Simulation summary

- C vacancy near the interface of a SiO2 layer on 4H-SiC(1-100), 0.2 Å into the 4H-SiC from interface 1, at a site bonded to 1 O + 3 Si: TASK (remark: one site in one model; the defect moves or rebonds away from this site; its rebonding leaves an atom further out short of a bond; the same calculation in HSE06 missed its lab check) +1/0 trap level above the valence band edge of 4H-SiC 1.12 eV